First-principles data

Q: What does HSE06 give for the (11-20) surface of YTlGeBr6 (P312) (3.6 Å film) (remark: doubtful: the cell's symmetry or starting geometry may have kept it from a lower structure)?
A: The average nearest-neighbour interatomic distance is 2.637 Å, the slab thickness d between the centres of the outermost atoms is 3.480 Å and the smallest interatomic separation is 2.422 Å.

Q: What does r2SCAN give for a (001)-oriented surface of orthorhombic Ru5PdGa6 (No. 71) (6.4 Å slab)?
A: The average nearest-neighbour interatomic distance is 2.564 Å, the slab thickness d between the centres of the outermost atoms is 4.465 Å and the smallest interatomic separation is 2.525 Å.

Q: What does HSE06 give for a (11-20)-oriented surface of rhombohedral strontium hexafluorogermanate (No. 166) (10.7 Å slab)?
A: The average nearest-neighbour interatomic distance is 1.904 Å, the slab thickness d between the centres of the outermost atoms is 9.791 Å and the smallest interatomic separation is 1.777 Å.

Q: What does r2SCAN give for the (010) surface of InGa3N2Sb2 (Cm) (5.7 Å film)?
A: The average nearest-neighbour interatomic distance is 2.127 Å, the slab thickness d between the centres of the outermost atoms is 4.899 Å and the smallest interatomic separation is 1.858 Å.